DFT results

monoclinic Hf<sub>0.5</sub>Zr<sub>0.5</sub>O<sub>2</sub>, space group P21/c, with Sn substituted on 6.25% of the cation sublattice, Hf<sub>15</sub>Zr<sub>15</sub>Sn<sub>2</sub>O<sub>64</sub> SQS supercell, one configuration, matched to the polar phase's (111) plane at +2% biaxial strain, own lowest-energy orientation by r2SCAN+rVV10 -> effective coordination of Sn atoms 6.6, mean bond length of tin atoms 2.115 Å, effective coordination of Hf atoms 6.7, mean bond length of hafnium atoms 2.127 Å, effective coordination of Zr atoms 6.7, mean bond length of zirconium atoms 2.139 Å